DFT results

At the RPBE on r²SCAN geometries level, zinc replacing copper at the intrinsic stacking fault on the (111) plane in Cu [Fm3̄m] (remark: not checked against measurements) shows a segregation energy (on the site nearest the fault plane, negative if bound) of -0.024 eV.